formula  space group  case  functional  remark  result  observed
hcp iron(0001) surface  -  3.8 Å thin film  LDA  doubtful  work function 5.39 eV  Fe (Im-3m): work function = 4.5 eV (approximate value)
Al2NiCo  P21  -  PBE  -  density of states within about 0.2 eV of the Fermi level 0.765 states/eV per atom  -
lanthanum dodecaboride  Fm-3m  -  PBEsol  -  density of states within about 0.4 eV of the Fermi level 0.083 states/eV per atom  -
TiMoS2Te2  P3m1  Sc substituting for Ti, 1 in 4  r²SCAN  -  density of states within about 0.4 eV of the Fermi level 0.311 states/eV per atom  -
Ni2In3  P-3m1  (10-10) surface, 11.3 Å film  PBEsol  -  work function 4.49 eV  -
Nb2CSn MAX phase  P63/mmc  -  PBEsol  -  density of states within about 0.4 eV of the Fermi level 0.476 states/eV per atom  -
Zr2HgCdP3Cl3  Cm  -  PBE+D3(BJ)  -  mean distance from Cd to its 5 nearest neighbours 2.684 Å; mean distance from Hg to its 5 nearest neighbours 2.720 Å  -
NbTa2Si6  C222  -  revTPSS  doubtful: it includes the strain energy of another functional's geometry  energy of mixing from TaSi2 and NbSi2 in the P6222 structure -0.844 meV/atom  -
AlInMgO4  R3m  Si_{Al}, 1-in-4 replacement  PBEsol  -  lattice constant a 3.303 Å; lattice constant c 25.17 Å; mean distance from the doped site to its 5 nearest neighbours 1.769 Å; change in volume per atom 1.125 %  -
TiHf2N3  P-3m1  -  PET-OMAD-S (machine-learned potential)  -  volume 10.7 Å³ per atom  -
Hf3Si2  P4/mbm  -  optB88-vdW  -  density of states within about 0.4 eV of the Fermi level 0.674 states/eV per atom  -
Ti2LaKO6(100) surface  I-42m  8.2 Å thin film  r²SCAN  -  surface energy 1.09 J/m²  -
Ge2TeSe  -  2D slab  SCAN  -  electron affinity 3.43 eV  -
germanium(001) surface  P43212  hydrogen-terminated film, 10.5 Å thick  LDA  -  calculated band gap 1.19 eV  -
W2Nb(100) surface  Fmmm  6.4 Å thin film  vdW-DF-cx  -  work function 4.30 eV  -
PtIrSi2  P21/m  Ag_{Ir}, 1-in-8 replacement  PBEsol  -  density of states within about 0.4 eV of the Fermi level 0.189 states/eV per atom  -